First-principles data

clean tungsten (110) surface, reaction HfCp(NMe2)3 → C11H22HfN3* + H* (by C-H scission; HfCp(NMe2)3 = (cyclopentadienyl)tris(dimethylamido)hafnium) at a full inhibitor layer of hexafluoroacetylacetone (enol) (bound by Hhfac → C5HO2F6* + ½ H2; 2.0 per nm²), less one molecule per cell,, slab cell with a surface area of 1.48 nm² by r2SCAN+rVV10 (remark: an unconfirmed saddle) → dTS(C–H), reacting atoms 1.56 Å, dTS(H–W), reacting atoms 1.82 Å, dTS(C–W), reacting atoms 2.22 Å
bare Cu(111), reaction Ru(EtCp)2 → C14H17Ru* + H* (by C-H scission; Ru(EtCp)2 = bis(ethylcyclopentadienyl)ruthenium) at a full inhibitor layer of hexafluoroacetylacetone (enol) (bound by Hhfac → C5HO2F6* + ½ H2; 2.7 per nm²), less one molecule per cell,, 1.48 nm² cell by r2SCAN+rVV10 (remark: an unconfirmed saddle; the inhibitors move aside, over an unknown barrier) → dTS(C–H), reacting atoms 1.71 Å, dTS(H–Cu), reacting atoms 1.59 Å, dTS(C–Cu), reacting atoms 2.42 Å
bare Ru(0001), reaction Ti(NMe2)4 → C8H23N4Ti* + H* (by C-H scission; Ti(NMe2)4 = tetrakis(dimethylamido)titanium) at a full inhibitor layer of bis(dimethylamino)dimethylsilane (bound by SiMe2(NMe2)2 → SiC6H17N2* + ½ H2; 1.9 per nm²), less one molecule per cell,, 1.57 nm² cell by r2SCAN+rVV10 → dTS(C–H), reacting atoms 1.57 Å, dTS(H–Ru), reacting atoms 2.12 Å, dTS(C–Ru), reacting atoms 2.42 Å
bare WC(0001), ending in W, reaction Ru(EtCp)2 → C14H17Ru* + H* (by C-H scission; Ru(EtCp)2 = bis(ethylcyclopentadienyl)ruthenium) at a full inhibitor layer of aniline (bound by aniline → C6H6N* + ½ H2; 3.4 per nm²), less one molecule per cell,, 0.88 nm² cell by r2SCAN+rVV10 → dTS(C–H), reacting atoms 1.54 Å, dTS(H–W), reacting atoms 1.80 Å, dTS(C–W), reacting atoms 2.31 Å
clean cobalt (0001) surface, reaction Ru(tmm)(CO)3 → C7H5O3Ru* + H* (by C-H scission; Ru(tmm)(CO)3 = tricarbonyl(trimethylenemethane)ruthenium) at a full inhibitor layer of 3-hexyne (bound by hexyne → C6H9* + ½ H2; 3.4 per nm²), slab cell with a surface area of 1.47 nm² by r2SCAN+rVV10 → dTS(C–H), reacting atoms 1.62 Å, dTS(H–Co), reacting atoms 1.58 Å, dTS(C–Co), reacting atoms 1.98 Å
clean molybdenum (110) surface, reaction Hf(NMe2)4 → C8H23HfN4* + H* (by C-H scission; Hf(NMe2)4 = tetrakis(dimethylamido)hafnium) at a full inhibitor layer of trimethoxy(propyl)silane (bound by Si(nPr)(OMe)3 → SiC5H13O2* + CH2O* + ½ H2; 2.0 per nm²), slab cell with a surface area of 1.54 nm² by r2SCAN+rVV10 (remark: the inhibitors move aside, over an unknown barrier) → dTS(C–H), reacting atoms 1.60 Å, dTS(H–Mo), reacting atoms 1.84 Å, dTS(C–Mo), reacting atoms 2.31 Å
pristine C54-TiSi2(001), reaction Hf(NMe2)4 → C8H23HfN4* + H* (by C-H scission; Hf(NMe2)4 = tetrakis(dimethylamido)hafnium) at a full inhibitor layer of acetic acid (bound by AcOH → C2H3O2* + H*; 3.2 per nm²), less one molecule per cell,, slab cell with a surface area of 1.57 nm² by r2SCAN+rVV10 (remark: the slab has a lower form) → dTS(C–H), reacting atoms 2.03 Å, dTS(H–Ti), reacting atoms 1.85 Å, dTS(C–Si), reacting atoms 3.39 Å
pristine (100) surface of TiN, reaction RuCp2 → C10H9Ru* + H* (by C-H scission, on the surface's metal atoms; RuCp2 = bis(cyclopentadienyl)ruthenium) at a full inhibitor layer of 3-hexyne (bound by hexyne → C6H9* + ½ H2; 2.8 per nm²), slab cell with a surface area of 1.78 nm² by r2SCAN+rVV10 (remark: an unconfirmed saddle) → dTS(C–H), reacting atoms 1.66 Å, dTS(H–Ti), reacting atoms 2.25 Å, dTS(C–Ti), reacting atoms 2.25 Å